Simulation summary

* orthorhombic Si2N2O, diffusion of interstitial phosphorus, q=+1: RPA+ on HSE06's orbitals (remark: this method missed its lab check) migration energy E_m parallel to [0 0 1] 0.99 eV
* 3C-SiC, sulfur–vacancy pair moving on the silicon sublattice, q=+1, unpaired electrons: 1: r2SCAN (remark: this method missed its lab check) three-dimensional diffusion barrier 5.63 eV
* monoclinic ZrO2, diffusion of interstitial nickel, q=0: r2SCAN (remark: this method missed its lab check) (1 0 0) in-plane migration barrier 1.69 eV
* ordered Cd0.5Zn0.5Se (No. 160), diffusion of interstitial selenium, path: the easiest: HSE06 on a learned potential's paths migration barrier E_m 0.10 eV
* zincblende BeSe (No. 216), selenium vacancy (V_Se) diffusion, ion charge: -2, path: the easiest: r²SCAN on a learned potential's paths migration barrier E_m 2.30 eV
* monoclinic HfO2 (No. 14), magnesium–vacancy pair moving on the hafnium sublattice, q=-6: r2SCAN (remark: The guest and the vacancy have formal charges of one sign, so they may repel, and be kept together only by the definition) E_mig along [0 0 1] 2.11 eV, energy of the highest saddle point for an impurity jump 1.87 eV, upper limit on E_mig for (1 0 0) in-plane diffusion 2.46 eV, 3D migration energy E_m (upper bound) 3.42 eV
* SrTiO3, Cl migration by the interstitial mechanism, tetragonal, charge +1: HSE06 (remark: In earlier runs, with structures that HSE06 relaxed itself, its barrier was 1.65 eV, so r2SCAN's may not suit this or the later methods; this method missed its lab check) three-dimensional diffusion barrier 1.47 eV
* Ga2O3, F migration by the vacancy mechanism, β-phase, on O's site, paired with a vacancy of O, charge +3: HSE06 (remark: The guest and the vacancy have formal charges of one sign, so they may repel, and be kept together only by the definition; this method missed its lab check) migration energy E_m parallel to [0 1 0] 1.35 eV
* Al2O3, In migration by the interstitial mechanism, corundum, charge +1: HSE06 (remark: this method missed its lab check) migration energy E_m parallel to [0 0 1] 1.53 eV
* Ga1 Sb1, diffusion of interstitial fluorine, q=-1: r2SCAN (remark: not checked against measurements) three-dimensional diffusion barrier 0.68 eV
* zincblende BAs (No. 216), diffusion of interstitial gallium, q=+1: HSE06 (remark: r2SCAN's barrier changed by -0.38 eV from the smaller supercell to the larger, so it may not be converged in the cell's size; In r2SCAN a form with the displaced host atom further from the guest, or the host further rearranged, lies up to 0.8 eV below the lowest compact form; The lowest form's or the saddle's largest moves, in the smaller cell and then in HSE06, add up to over 0.8 Å, so HSE06's value is less sure) three-dimensional migration energy 1.04 eV
* Cd1 Te1, indium–vacancy pair moving on the cadmium sublattice, q=-1: HSE06 (remark: this method missed its lab check) three-dimensional diffusion barrier 1.39 eV
* Y3Al5O12 (Ia-3d), Sn migration by the interstitial mechanism, garnet, charge +4: HSE06 (remark: r2SCAN's barrier changed by -0.30 eV from the smaller supercell to the larger, so it may not be converged in the cell's size; In r2SCAN a form with the displaced host atom further from the guest, or the host further rearranged, lies up to 0.2 eV below the lowest compact form) three-dimensional migration energy 1.94 eV
* In1 P1, selenium–vacancy pair moving on the phosphorus sublattice, q=0: HSE06 (remark: this method missed its lab check) three-dimensional diffusion barrier 2.31 eV
* Se1 Zn1, copper–vacancy pair moving on the zinc sublattice, q=-3: HSE06 (remark: The guest and the vacancy have formal charges of one sign, so they may repel, and be kept together only by the definition) three-dimensional migration energy 1.21 eV, energy of the highest saddle point for an impurity jump 0.97 eV
* MoS2 (P63/mmc), W migration by the interstitial mechanism, bulk 2H, charge 0, unpaired electrons: 2: r2SCAN (remark: r2SCAN's barrier changed by +0.12 eV from the smaller supercell to the larger, so it may not be converged in the cell's size; In r2SCAN a form with the displaced host atom further from the guest, or the host further rearranged, lies up to 0.1 eV below the lowest compact form) energy barrier for migration within the (0 0 1) plane 1.12 eV
* Ga1 P1, diffusion of interstitial tantalum, q=+2, unpaired electrons: 3: r2SCAN (remark: If the spin changes on the way, to 1 unpaired electrons, the barrier in r2SCAN could be as low as 1.89 eV; If the spin changes on the way, to 1 unpaired electrons, the barrier in HSE06 could be as low as 2.06 eV) three-dimensional migration energy 2.10 eV
* bixbyite Sc2O3, diffusion of interstitial copper, q=+1: CCSD(T) embedded in RPA+ (remark: this method missed its lab check) three-dimensional diffusion barrier 0.15 eV
* α-quartz GeO2 (No. 152), diffusion of interstitial platinum, q=+2: HSE06 E_mig along [0 0 1] 1.11 eV
* zincblende ZnS (No. 216), diffusion of interstitial tin, q=0: r2SCAN (remark: The lowest form's or the saddle's largest moves, in the smaller cell and then in HSE06, add up to over 0.8 Å, so HSE06's value is less sure) three-dimensional migration energy 0.65 eV
* HfZrO4 (Pc), Fe migration by the interstitial mechanism, ordered ferroelectric, charge 0, unpaired electrons: 2: r2SCAN E_mig along [1 0 0] 1.71 eV, upper limit on E_mig for (0 1 0) in-plane diffusion 1.89 eV, 3D migration energy E_m (upper bound) 2.97 eV
* zincblende BN (No. 216), diffusion of interstitial calcium, q=+2: HSE06 (remark: In r2SCAN a form with the displaced host atom further from the guest, or the host further rearranged, lies up to 0.3 eV below the lowest compact form) three-dimensional migration energy 2.27 eV
* anatase TiO2 (No. 141), diffusion of interstitial tungsten, q=+6: r2SCAN (remark: In r2SCAN a form with the displaced host atom further from the guest, or the host further rearranged, lies up to 0.5 eV below the lowest compact form) three-dimensional migration energy 2.61 eV
* fluorite-type CaF2 (No. 225), diffusion of interstitial chromium, q=+3, unpaired electrons: 3: r2SCAN three-dimensional migration energy 2.05 eV